Simulation summary

trigonal C3Ta2V [#164] by mBEEF → computed band gap 0.00 eV